DFT results

## monoclinic Sn2NbTe6 in P2/m
r²SCAN+rVV10 results
cell volume per atom: 31.6 Å3/atom

## monoclinic Cd3SeS2 in Cc, (13-3)-oriented surface
r²SCAN+rVV10 results
γ_surf: 0.54 J/m^2

## orthorhombic K2RuTaO6 in Cmmm
r²SCAN results
cell volume per atom: 12.2 Å3/atom

## tetragonal CsMo2Br6Cl in I4_1/amd
r²SCAN+U results
net magnetic moment μ: 0.00 μB per atom